r2SCAN run on MgZrNi2 in P4/mmm finished: average Bader volume of Mg = 6.0 Å3, average Bader volume of Zr = 13.7 Å3, average Bader volume of Ni = 21.1 Å3
r2SCAN run on ThNiAs in I4_1md finished: average Bader volume of Th = 22.2 Å3, average Bader volume of Ni = 15.6 Å3, average Bader volume of As = 21.2 Å3
r2SCAN run on Y4Zn in C2/m finished: average Bader volume of Y = 27.6 Å3, average Bader volume of Zn = 33.9 Å3
r2SCAN run on RbFeCrS3 in P21/m finished: average Bader volume of Rb = 27.0 Å3, average Bader volume of Fe = 11.7 Å3, average Bader volume of Cr = 9.9 Å3, average Bader volume of S = 27.2 Å3
r2SCAN+rVV10 run on C2H5Cl5GaP5 in P2_1/c finished: average Bader volume of Ga = 10.7 Å3, average Bader volume of C = 10.7 Å3, average Bader volume of P = 22.2 Å3, average Bader volume of H = 6.5 Å3, average Bader volume of Cl = 32.2 Å3
r2SCAN run on CaLaAgSi3 in Fmmm finished: average Bader volume of Ca = 14.4 Å3, average Bader volume of La = 23.0 Å3, average Bader volume of Ag = 24.1 Å3, average Bader volume of Si = 23.8 Å3
r2SCAN+rVV10 run on AuCr2Te4 in Fd-3m finished: average Bader volume of Au = 28.0 Å3, average Bader volume of Cr = 12.3 Å3, average Bader volume of Te = 32.7 Å3
r2SCAN run on BaCu2GaGe in P4/nmm finished: average Bader volume of Ba = 24.7 Å3, average Bader volume of Cu = 17.0 Å3, average Bader volume of Ga = 19.4 Å3, average Bader volume of Ge = 22.4 Å3
r2SCAN run on LaYIn3 in Cmcm finished: average Bader volume of La = 25.5 Å3, average Bader volume of Y = 19.9 Å3, average Bader volume of In = 31.6 Å3
r2SCAN run on Pd2SbTe2 in C2/m finished: average Bader volume of Pd = 19.1 Å3, average Bader volume of Sb = 21.1 Å3, average Bader volume of Te = 28.3 Å3
r2SCAN run on LaSn4 in Imma finished: average Bader volume of La = 23.9 Å3, average Bader volume of Sn = 29.1 Å3
r2SCAN run on Ca2LaRh9 in R-3m finished: average Bader volume of Ca = 12.8 Å3, average Bader volume of La = 19.6 Å3, average Bader volume of Rh = 18.3 Å3
r2SCAN+rVV10 run on CaSnBi in Cmcm finished: average Bader volume of Ca = 14.8 Å3, average Bader volume of Sn = 32.5 Å3, average Bader volume of Bi = 38.8 Å3
r2SCAN+rVV10 run on C10H8CuN2O6PV in P-1 finished: average Bader volume of N = 12.4 Å3, average Bader volume of H = 5.9 Å3, average Bader volume of Cu = 10.6 Å3, average Bader volume of V = 7.8 Å3, average Bader volume of C = 10.3 Å3, average Bader volume of P = 2.8 Å3
r2SCAN run on CaAu6In2 in C2/m finished: average Bader volume of Ca = 12.1 Å3, average Bader volume of Au = 21.7 Å3, average Bader volume of In = 17.0 Å3
r2SCAN run on Y2CuS4 in P2_1/c finished: average Bader volume of Y = 14.6 Å3, average Bader volume of Cu = 12.7 Å3, average Bader volume of S = 24.2 Å3